## polar orthorhombic (Pca21) Hf0.5Zr0.5O2 with Y on 9.38% of the cation sites and V on 9.38% of the cation sites, stress-free, one quasi-random Hf13Zr13Y3V3O64 cell, single domain, axis 1 the long one and 3 along the polarization as counted from fluorite
DFT-LDA results
remark: not checked against measurements; uncertain, as one strain is very soft; functionals disagree widely
d33: -3.8 pm/V

## GaN(10-10) whose top Ga and N atoms carry one NH2 and one H respectively, after F has displaced 1.0 NH2 per nm², 0.99 nm² cell
HSE06//r2SCAN+rVV10 results
shift of the vacuum level from the unmodified surface, relative to the potential deep in the slab: 0.31 eV

## tungstenite (WS2) [P63/mmc], nitrogen atom occupying a sulfur lattice site (N_S), 2H polytype, at the measured lattice, charge 0, C3v symmetry, local vibrational mode: the 2nd highest of 3, 2-fold degenerate
HSE results
harmonic frequency: 602 cm-1

## h-BN-like GaN with 33.3% Gd substitution on the cation sublattice, layers constrained to be planar, clamped to the wurtzite phase's (0001) plane at -3% biaxial strain, one quasi-random Ga32Gd16N48 cell
r²SCAN results
remark: not checked against measurements
energy above the wurtzite film: 401.0 meV per formula unit

## isolated Au adatom on 2% biaxially compressed free-standing monolayer 2H-WSe2
HSE results
remark: a charge is only barely stable
charge state with the lowest formation energy at midgap EF: 0.00 e
upper limit of the stable charge-state range: 1 e
minimum stable charge state: -1 e

## aqueous H2O2 oxidation of SiF3-CH2SiH3 at its Si-C bond (cluster model of SiC or SiCO), 3 further explicit waters, etchant at 1 mol/L, multistep oxidation
DLPNO-CCSD(T)/CBS//B3LYP-D4 plus ωB97M-V/SMD solvation results
remark: this method missed its lab check
Δ‡G at 25 °C (greatest increase from the reactants or any preceding local minimum): 128.6 kJ mol⁻¹
per-bond log10 TST rate (rate in s⁻¹) for 1 M etchant at T = 25 °C: -9.7

## amorphous GaZnO_x (Ga/Zn = 5/1), O atom (bonded to 3 Ga; 2.80 Å from the defect) at interstitial H (charge -1; as a hydroxyl; nearest metals Ga at 2.4 Å, Ga at 2.5 Å, Ga at 2.5 Å, Ga at 2.7 Å and Ga at 2.9 Å)
HSE06 on r2SCAN geometries results
remark: such values missed their lab check; a learned potential made the glass; metals trap two of the electrons; includes a lasting rearrangement of the glass
¹⁷O quadrupole coupling C_Q (eQV_zz/h): 5.69 MHz

## free-standing HfO2 slab (parent phase: monoclinic P21/c, orientation: (001), cation layers: 6), 2×1 cell, bare, doped with 1 Al for Hf and 1 F for O per 53 Å² cell, dopants in the second cation layer
PBEsol on r2SCAN+rVV10 geometries results
remark: the same calculation in r2SCAN+rVV10 missed its lab check
segregation energy relative to the film center (negative = favorable): -0.275 eV per Al